HSE06-D3(BJ)//r²SCAN+rVV10 predicts that tricarbonyl(trimethylenemethane)ruthenium adsorbed on amorphous Si₃N₄ film surface with NH₂ and NH site densities of 4.3 and 4.3 nm⁻², respectively (in-plane cell area 1.16 nm²) (remark: not checked against measurements; one patch of a glass that a learned potential made; the slab has a lower form) has an E_ads of the molecule (negative = bound) of -0.76 eV. HSE06-D3(BJ)//r²SCAN+rVV10 gives HfCl4 adsorbed on a full inhibitor layer of ethanol (bound by EtOH + OH* → C2H5O* + H2O; 5.9 per nm²), less one molecule per cell, on amorphous HfO₂ film surface with an areal OH density of 6.7/nm² (in-plane cell area 1.19 nm²) (remark: not checked against measurements; it binds more strongly between the inhibitors; one patch of a glass that a learned potential made) an E_ads of the molecule (negative = bound) of -0.82 eV. r²SCAN+rVV10 gives MoCl5 adsorbed on a full inhibitor layer of N,N-dimethylaniline (bound by PhNMe2 → C8H10N* + ½ H2; 2.0 per nm²), less one molecule per cell, on bare W(110) (1.48 nm² cell) (remark: not checked against measurements) an E_ads of the molecule (negative = bound) of -6.84 eV. ωB97M-V//r²SCAN+rVV10 gives MoO2Cl2 adsorbed on a full inhibitor layer of trimethoxy(propyl)silane (bound by Si(nPr)(OMe)3 + H* → SiC5H13O2* + CH4O; 2.0 per nm²) on amorphous TiO₂ film surface with an areal OH density of 4.1/nm² (in-plane cell area 1.46 nm²) (remark: not checked against measurements; one patch of a glass that a learned potential made) an E_ads of the molecule (negative = bound) of -1.37 eV. ωB97M-V//r²SCAN+rVV10 predicts that Mo(CO)6 adsorbed on a full inhibitor layer of trimethoxy(phenyl)silane (bound by SiPh(OMe)3 + H* → SiC8H11O2* + CH4O; 2.1 per nm²) on amorphous SiO₂ film surface with an areal OH density of 4.1/nm² (in-plane cell area 1.45 nm²) (remark: not checked against measurements; one patch of a glass that a learned potential made; the slab has a lower form) has an E_ads of the molecule (negative = bound) of -0.66 eV. r²SCAN+rVV10 gives MoO2Cl2 adsorbed on a full inhibitor layer of 1-octanethiol (bound by OctSH + OH* → C8H17S* + H2O; 4.5 per nm²), less one molecule per cell, on amorphous Al₂O₃ film surface with an areal OH density of 7.2/nm² (in-plane cell area 1.11 nm²) (remark: not checked against measurements; includes a rearrangement of the surface; one patch of a glass that a learned potential made; the slab has a lower form) an E_ads of the molecule (negative = bound) of -0.97 eV. optB88-vdW//r²SCAN+rVV10 gives tetrakis(dimethylamido)hafnium adsorbed on a full inhibitor layer of HCOOH (bound by HCOOH → CHO2* + ½ H2; 6.7 per nm²) on clean copper (111) surface (in-plane cell area 1.48 nm²) (remark: not checked against measurements) an E_ads of the molecule (negative = bound) of -1.15 eV. RPBE//r²SCAN+rVV10 gives chlorotrimethylsilane adsorbed on clean molybdenum (110) surface (in-plane cell area 1.12 nm²) (remark: not checked against measurements) an E_ads of the molecule (negative = bound) of 0.20 eV. HSE06-D3(BJ)//r²SCAN+rVV10 gives methylsilane adsorbed on Ge(100)-(2×1), with one H on each dimer atom (1.28 nm² cell) (remark: not checked against measurements) an E_ads of the molecule (negative = bound) of -0.37 eV. rev-vdW-DF2//r²SCAN+rVV10 predicts that bis(ethylcyclopentadienyl)ruthenium adsorbed on a full inhibitor layer of butanoic acid (bound by nPrCOOH → C4H7O2* + ½ H2; 6.3 per nm²), less one molecule per cell, on bare Ru(0001) (1.57 nm² cell) (remark: not checked against measurements) has an E_ads of the molecule (negative = bound) of -0.43 eV. r²SCAN+rVV10 predicts that pyridine adsorbed on O-terminated TiN(111) with 1 ML O on the sites of the next N layer and H on 1/3 of the O atoms (in-plane cell area 0.93 nm²) (remark: not checked against measurements) has an E_ads of the molecule (negative = bound) of -0.82 eV. rev-vdW-DF2//r²SCAN+rVV10 gives MoO2Cl2 adsorbed on a full inhibitor layer of ethanol (bound by EtOH + OH* → C2H5O* + H2O; 3.4 per nm²) on amorphous WO3 with 4.1 OH per nm² (a model of tungsten's native oxide) (1.46 nm² cell) (remark: not checked against measurements; one patch of a glass that a learned potential made) an E_ads of the molecule (negative = bound) of -0.61 eV. rev-vdW-DF2//r²SCAN+rVV10 predicts that MoO2Cl2 adsorbed on a full inhibitor layer of butanethiol (bound by BuSH → C4H9S* + ½ H2; 6.1 per nm²), less one molecule per cell, on clean cobalt (0001) surface (in-plane cell area 1.47 nm²) (remark: not checked against measurements) has an E_ads of the molecule (negative = bound) of -1.71 eV. ωB97M-V//r²SCAN+rVV10 gives H2O adsorbed on a full inhibitor layer of butylphosphonic acid (bound by BuPO3H2 + OH* → PC4H10O3* + H2O; 4.7 per nm²) on amorphous Ta2O5 with 4.7 OH per nm² (1.27 nm² cell) (remark: r2SCAN+rVV10 missed its lab check on layers' densities and losses; one patch of a glass that a learned potential made; the reference surface relaxed to a lower form; the slab has a lower form) an E_ads of the molecule (negative = bound) of -0.58 eV. rev-vdW-DF2//r²SCAN+rVV10 gives tetrakis(tert-butoxo)hafnium adsorbed on Cu₂O(100) model of the Cu native oxide, with 5.6 bridging OH sites per nm² (in-plane cell area 1.43 nm²) (remark: not checked against measurements; crowded by its periodic images; includes a rearrangement of the surface) an E_ads of the molecule (negative = bound) of -0.86 eV. optB88-vdW//r²SCAN+rVV10 predicts that MoCl5 adsorbed on a full inhibitor layer of aniline (bound by aniline → C6H6N* + H*; 2.7 per nm²), less one molecule per cell, on clean NiSi(010) facet (space group No. 62 in the Pnma setting, shortest lattice vector b) (in-plane cell area 1.13 nm²) (remark: not checked against measurements; includes a rearrangement of the surface; the slab has a lower form) has an E_ads of the molecule (negative = bound) of -2.89 eV.